{"formula": "amorphous phase of Al3O3N", "case": "one Ne atom, at one cell's bottleneck, in a ring of 5 Al, 1 N and 4 O atoms, centred 1.8 Å from the nearest atom of the undisturbed glass, closest contact Ne to O 2.22 Å, at the transition state", "xc": "r2SCAN+rVV10", "remark": "a learned potential made the glass; bonds of the glass change", "Bader charge of Ne [e]": -0.08, "largest displacement of an atom of the glass [Å]": 1.56, "strain energy of the glass [eV]": 0.98, "strain energy that stays once the gas is removed [eV]": 0.59}
{"formula": "amorphous Ga2O3", "case": "one Ne atom, at one cell's bottleneck, in a ring of 4 Ga and 4 O atoms, centred 1.59 Å from the nearest atom of the undisturbed glass, closest contact Ne to O 2.20 Å, at the transition state", "xc": "r2SCAN+rVV10", "remark": "a learned potential made the glass", "Bader charge of Ne [e]": -0.07, "largest displacement of an atom of the glass [Å]": 0.65, "strain energy of the glass [eV]": 0.89}
{"formula": "amorphous Zr2Al2O7", "case": "one Ne atom, at one cell's lowest site, centred 2.26 Å from the nearest atom of the undisturbed glass, closest contact Ne to O 2.45 Å, at rest", "xc": "r2SCAN+rVV10", "remark": "a learned potential made the glass", "Bader charge of Ne [e]": -0.05, "largest displacement of an atom of the glass [Å]": 0.21, "strain energy of the glass [eV]": 0.08}